Calculated properties

At the r2SCAN+U level, MgCdFe2Ti2(PO4)6 (space group R3) shows a formation energy of -2.6 eV per atom.
According to r2SCAN, an AsCu8(112) slab (space group I4/mmm) has a work function of 4.6 eV.
According to r2SCAN+rVV10, ScNiSn (space group Pnma) has a density of 6.92 g/cm³, an energy above competing phases of -5 meV/atom, a cohesive energy of 4.87 eV/atom and a states at Fermi level of 0.44 per eV per atom.
At the r2SCAN level, a Cs2K4O5Zn2(111) slab (space group C2/m) shows an ionization potential of 2.2 eV.